Computed values

crystal  symmetry  case  method  remark  result
vitreous Al₃O₃N  -  reaction Al-O + NH3 → Al-NH2 + H-O of one molecule with one Al-O bond, one representative bond, length 1.77 Å, reacting Al center with 3 O and 1 N neighbors, departing O with 3 Al at 112° and 114° relative to the bond  r2SCAN+rVV10  a learned potential made the glass; other bonds change too; the attacked bond doesn't fully break; a higher saddle may lie on the way  zero-point energy (ZPE) contribution to the transition state energy, referenced to the isolated molecule and the empty glass 0.12 eV
transition state for the gas-phase abstraction reaction SiH₂I₂ + GeH₃ → SiH₂I + GeH₃I  -  reaction path with spin multiplicity 2  ωB97X-D3(BJ)  -  imaginary frequency ν‡ (absolute value) 114 cm-1; Hirshfeld charge of the first reactant fragment -0.08 e; spin density summed over the first reactant's atoms 0.65
vapor-phase ligand metathesis of TaH₂I₃ with AlH₃ giving TaH₃I₂ and AlH₂I  -  -  r2SCAN-D4//ωB97X-D3(BJ)  not checked against measurements  heat of reaction ΔH at 298 K 7.4 kJ mol⁻¹
In_Ru substitutional defect in amorphous Ru₅₀Ti₅₀  -  sample mean, one value per site  PBEsol on r2SCAN geometries  not checked against measurements; a learned potential made the glass  E_f of the substitutional defect relative to bulk In and bulk Ru 0.65 eV
RhCl(PF₃)₂(ads) → Rh(PF₃)₂(ads) + Cl(ads) on Rh(211) at an O precoverage of 7.9 nm⁻²  -  in-plane cell area 1.78 nm²  harmonic transition-state theory on r2SCAN+rVV10//rev-vdW-DF2  the same calculation in rev-vdW-DF2 missed its lab check on clean surfaces' barriers; the surface itself rearranges; the layer rearranges into a higher form than its reference, and a lower one may exist; it may split as it lands; the barrier may be far too high, as the path may not begin at the reactant's lowest pose; the saddle has no imaginary mode on a rigid slab; the slab's lower magnetic state isn't used; may be too fast, as any rise to the separated fragments isn't counted  log10(k_1/s⁻¹), forward step, T = 200 °C 6.9; log10(k_1/s⁻¹), forward step, T = 300 °C 7.9; log10(k_1/s⁻¹), forward step, T = 400 °C 8.7
otherwise H-covered cubic SiC(001)-2×1 (3C polytype)  -  reaction SiCl2(g) + CH3* → CH2(SiHCl2)* (insertion in a surface bond) at a surface Si atom, adjacent Si-H group, surface supercell of 1.52 nm²  r2SCAN+rVV10  not checked against measurements  energy barrier measured from the adsorbed state 1.82 eV; ΔE_TS with reactants at infinite separation as reference 1.37 eV; energy barrier of the reverse step 3.31 eV; overall activation energy, largest rise from any state to a later one 1.82 eV
freestanding (2̄01)-oriented film of θ-phase Al₂O₃ (C2/m, 6 cation layers thick)  -  2×1 slab with HF adsorbed on both sides, 2 per 41 Å² on each, indexed to a 11.8 × 2.9 × 5.6 Å cell  r2SCAN+rVV10  not checked against measurements  average cation Bader charge in cation layer 1 from the surface (averaged over both surfaces) 2.52 e; average cation Bader charge in cation layer 2 from the surface (averaged over both surfaces) 2.51 e; average cation Bader charge in cation layer 3 from the surface (averaged over both surfaces) 2.50 e
SiCl₄ adsorbed on Si-terminated tetragonal MoSi₂(112) precovered with 4.0 N(CH₃)₂ per nm²  -  in-plane cell area 1.24 nm²  rev-vdW-DF2  this method missed its lab check on clean surfaces  energy of adsorption (negative = exothermic) -0.37 eV; change in E_ads with respect to the pristine surface (positive = less strongly bound) 0.04 eV
beta-Si₃N₄  P6₃/m, No. 176  silicon-site rhenium (Re_Si), charge +2, spin 1/2, about Cs symmetry, nucleus: Si with 4 N at 1.71 to 1.79 Å, 3.17 Å from the atom with the most spin  r2SCAN on HSE06 geometries  the isotropic part lacks core polarization  isotropic hyperfine interaction with the ²⁹Si nucleus -17.5 MHz; ²⁹Si anisotropic hyperfine parameter b (with A∥ = a + 2b) -2.04 MHz
bare monoclinic HfO2(-111)  -  C atom (in CH3S; bonded to 3 H and S) of reacted MeSH (split into CH3S (on Hf) and H (on O)), coverage 0.76 per nm²  r2SCAN ΔSCF on r2SCAN+rVV10 geometries  not checked against measurements; other products may be lower  core-level C 1s binding-energy shift (relative to C bonded to 3 H and S in gaseous MeSH) -1.45 eV; initial-state part of the C 1s shift (relative to C bonded to 3 H and S in gaseous MeSH) 0.22 eV; final-state (screening) part of the C 1s shift (relative to C bonded to 3 H and S in gaseous MeSH) -1.67 eV
pristine Mo(110) slab  -  band of the umbrella of CH3 bonded to Si (one mode per cell) at the reacting site after the step SiMe3(NMe2) → SiMe3* + NMe2*, in-plane cell area of 1.1 nm²  r2SCAN+rVV10  such values missed their lab check in r2SCAN+rVV10; the product may have lower forms  band position (harmonic approximation) 1232 cm-1; harmonic band position after H → D exchange 964 cm-1
amorphous InGaZnO4 of low density (5.24 g/cm³)  -  Ga atom (bonded to 4 O; 3.49 Å from the defect) at an O vacancy holding two H (charge 0; as two H on metals; the missing O was bonded to 1 In, 1 Ga and 1 Zn; nearest metals Ga at 1.7 Å, Zn at 2.0 Å, In at 2.6 Å, Zn at 3.0 Å and In at 3.6 Å)  r²SCAN  not checked against measurements; a learned potential made the glass; includes a lasting rearrangement of the glass; with the core hole its sign may differ  ΔE_B(Ga 1s, initial state) with respect to the pristine-film Ga average 0.09 eV; initial-state gallium 1s core-electron binding energy minus that of the same atom without the defect -0.03 eV
subsurface interstitial Si under the Al-terminated γ-TiAl(110) surface  -  indices of the four-atom cell, 1.5 Si atoms/nm², most stable site up to 2.15 Å deep  rev-vdW-DF2  this method missed its lab check on pure metals; a whole plane shifted sideways, so it may depend on the slab's size; metastable, as a structure with a displaced host atom lies over 1 eV lower; reference state: metastable, as a structure with a displaced host atom lies lower  energy with respect to surface-adsorbed Si 1.89 eV
AlN  -  beryllium-vacancy pair (Be_Al–V_Al), charge -1, spin 3/2, about Cs symmetry, nucleus: Be with 4 N at 1.76 to 1.83 Å, part of the defect, 1.76 Å from the atom with the most spin  r2SCAN on HSE06 geometries  a state with opposed spins is lower; the ground state is unsure  A_iso(⁹Be) 1.59 MHz; axial component b of the beryllium-9 hyperfine tensor (A∥ = A_iso + 2b) -0.33 MHz; beryllium-9 nuclear quadrupole coupling constant (NQCC) -0.17 MHz; Voronoi spin population of the atom -0.007 electrons
bare Pt(111)  -  ordered monolayer of the phosphonic acid C12H24F3O3P (R-PO(OH)2 → RPO3H* + ½ H2, R = 12,12,12-trifluorododecyl), 5 molecules per nm², 1 per cell  rev-vdW-DF2  this kind of calculation missed its lab check; includes a rearrangement of the surface  adlayer thickness from the outermost atom of the uncoated surface to that of the adsorbates, disregarding hydrogen 17.7 Å
hydroxylated rutile SnO2(110), with 4.7 terminal OH and 4.7 bridging OH per nm²  -  ordered monolayer of the silanetriol C10H7F17O3Si (O-H* + R-Si(OH)3 → O-Si(OH)2R* + H2O, R = 1H,1H,2H,2H-perfluorodecyl), 2.33 × 10¹⁴ molecules/cm², 1 per cell  rev-vdW-DF2  this kind of calculation missed its lab check; sensitive to the slab's thickness; the silanes aren't cross-linked  adlayer thickness from the outermost atom of the uncoated surface to that of the adsorbates, disregarding hydrogen 10.2 Å
CdTe  -  tellurium-site vacancy (V_Te), charge state 0  r²SCAN  the vacancy's electrons may be shared out unevenly  average Bader charge of 2 Cd atoms 2.0 Å from the defect center 0.36 e; average Bader charge of 2 Cd atoms 3.4 Å from the defect center 0.56 e; average Bader charge of 2 Te atoms 4.3 Å from the defect center -0.60 e; average Bader charge of 4 Te atoms 4.5 Å from the defect center -0.60 e; average Bader charge of 6 Te atoms 4.7 Å from the defect center -0.59 e
unsupported (0001) nanosheet of 7 cation layers taken from the wurtzite polymorph of GaN (P6_3mc)  -  2×2 cell, 3 OH⁻ on the positive face and 3 H⁺ on the negative face, 1 Al substituting Ga per 35 Å² cell, dopants in the outermost cation layer of the positive face  r2SCAN+rVV10  this method missed its lab check  segregation energy relative to the film center (negative = favorable) -0.512 eV per Al
interstitial hydrogen in amorphous indium gallium zinc oxide (In:Ga:Zn = 2:1:1)  -  171-atom cell, configuration 2, Fermi energy at the conduction band edge, ½H₂ reference  HISS  a learned potential made the glass; not checked against measurements  site-minimum formation energy, charge +1 -0.74 eV
Tb-doped polar orthorhombic ZrO₂ (Pca2₁) with Tb on 18.8% of cation sites and charge-compensating vacancies on 4.69% of O sites  -  fully relaxed, single Zr₂₆Tb₆O₆₁ SQS  r2SCAN+rVV10  the polar phase is strongly distorted; a more distorted form of the stress-free polar phase is lower  effective number of nearest neighbors of Tb 6.4; average length of bonds to Tb 2.299 Å; effective number of nearest neighbors of Zr 6.5; average length of bonds to Zr 2.144 Å; effective number of nearest neighbors of O 3.4; average length of bonds to O 2.163 Å
La,Cl-codoped polar orthorhombic Hf₀.₅Zr₀.₅O₂ (Pca2₁) with La on 6.25% of cation sites and Cl on 3.12% of anion sites  -  stress-free, one Hf₁₅Zr₁₅La₂O₆₂Cl₂ SQS, homogeneous ferroelectric reversal, oxygen shifting across the cation planes via the Pbcm phase  r2SCAN+rVV10  -  mean displacement of the anion sublattice relative to the cation sublattice 0.634 Å; mean effective charge of an anion over its switching displacement -2.02 e
gas-phase ligand exchange ScCp2Cl + GeH4 → ScHCp2 + GeH3Cl  -  -  ωB97X-D3(BJ)  -  298 K reaction entropy at 1 bar 12.3 J/(mol K); reaction zero-point energy change ΔE_ZPE -3.6 kJ mol⁻¹
InP(110) surface carrying 10.9 adsorbed chlorine atoms per nm², with no adsorbates beforehand  -  surface area of 1.47 nm² per cell  r2SCAN+rVV10  a rebuilt layer, which a real surface needn't reach  mean Bader charge of surface In bonded to 1 added Cl, after modification 1.08 e; ⟨d(In–P)⟩ of the intact back bonds after modification for surface In bonded to 1 of the added Cl atoms 2.526 Å
amorphous In-Ga-Zn oxide (In:Ga:Zn = 2:1:3)  -  O atom (bonded to 3 In and 1 Zn; 3.07 Å from the defect) at interstitial H (charge -1; as a hydroxyl; nearest metals In at 2.5 Å, In at 2.5 Å, Zn at 2.9 Å, In at 2.9 Å and Zn at 3.0 Å)  r²SCAN  not checked against measurements; a learned potential made the glass; metals trap two of the electrons, and in HSE06 such forms are almost never as stable as charge +1; includes a lasting rearrangement of the glass; without the cell's charged background, about 0.2 eV higher per unit of positive charge; with the core hole its sign may differ  ΔE_B(O 1s, initial state) with respect to the pristine-film O average -0.24 eV; initial-state oxygen 1s core-electron binding energy minus that of the same atom without the defect -0.19 eV
SiO₂/GaN (polar faces)  -  O atom (bonded to 1 Cl at 1.73 Å, 1 Si at 1.76 Å and 1 Ga at 2.15 Å; bonded to the added Cl; 1.3 Å into the amorphous SiO2 from the interface at the Ga face (0001) of GaN) at a Ga dangling bond (backed by three N) with added Cl (charge +2; 0.1 Å into the amorphous SiO2 from the interface at the Ga face (0001) of GaN) in a stack  HSE  one small model of the interface; the passivant doesn't stay bonded at the defect; the defect has rebonded away from its first site  ground-state IAO charge of O -0.63 e
HfZrO₄  Pc, No. 7  aluminum-carbon pair (Al_Zr–C_O), polar o-phase, alternating Hf/Zr (001) layers, q = +3, 3-coordinate O site, defect point group C1  RPBE at r2SCAN's lattice  -  mean C–O distance (defect C to 2 O neighbours) 1.308 Å; mean Al–O distance (defect Al to 3 O neighbours) 1.840 Å
IrO₂  P4₂/mnm, No. 136  rutile structure, uniaxial tensile stress along [001]  RPBE  the same calculation in r2SCAN missed its lab check; in r2SCAN an instability sets in before the peak  ideal tensile strength (first maximum of the true stress) 48.3 GPa
bare β-Ga2O3(010)  -  ordered monolayer of the amine C18H39N (R-NH2 → RNH2*, R = octadecyl), 1.46 molecules per nm², 1 per cell  r2SCAN+rVV10 on rev-vdW-DF2 geometries  this kind of calculation missed its lab check; such changes were mostly too negative  surface-dipole contribution to the work function change on coating (vacuum-level step, no band bending) -1.01 eV
Ir(111), with a quarter layer of O in fcc hollows (2×2)  -  Cl atom (bonded to 2 Ir of the surface) of reacted SiMe2Cl2 (split into C2H6ClSi (on Ir and O) and Cl (on Ir)), coverage 0.98 per nm²  r2SCAN on r2SCAN+rVV10 geometries  other products may be lower  Bader atomic charge q(Cl) in the electronic ground state -0.38 e; atoms-in-molecules (AIM) charge on Cl with the core vacancy present and its charge counted 0.03 e; increase in the adsorbate's Bader electron population with the core hole (an overestimate of the charge transfer) 0.62
the reaction CH2C(CH2)NH* → CH2C(CH2)N* + H* on Hf/N-terminated HfN(100)  -  -  harmonic transition-state theory on optB88-vdW//rev-vdW-DF2  the same calculation in rev-vdW-DF2 missed its lab check on barriers  log10(k_1/s⁻¹), forward step, T = 200 °C -0.9; log10(k_1/s⁻¹), forward step, T = 300 °C 1.5; log10(k_1/s⁻¹), forward step, T = 400 °C 3.2; log10 of the reverse reaction rate per site in s⁻¹ at unit coverages and 300 °C 0.7
SiCl₂N(CH₃)₂* → SiClN(CH₃)₂* + Cl* on the Ni/Si-terminated NiSi(010) surface (lattice parameters b < a < c)  -  -  optB88-vdW//rev-vdW-DF2  the same calculation in rev-vdW-DF2 missed its lab check; the barrier may be too low, as DFT didn't follow the whole path  activation energy from the adsorbed reactant 0.27 eV
normal Al–O bond near the Al₂O₃/GaN interface on the (0001) face  -  1.1 Å into the amorphous Al2O3 from interface 2, the N face, (000-1), of GaN against Al2O3, total charge 0, reaction: Al-O + H2 → Al-H + H-O  r2SCAN+rVV10 + transition-state theory with a kT/h prefactor  one path at one site in one model; not checked against measurements  decadic logarithm of the forward rate constant in 1/s, corrected for zero-point energy, at 125 °C -10.2; decadic logarithm of the forward rate constant in 1/s, corrected for zero-point energy, at 400 °C -0.5; log10(k_rev/s⁻¹) with zero-point energy correction at 125 °C 9.3; log10(k_rev/s⁻¹) with zero-point energy correction at 400 °C 11.0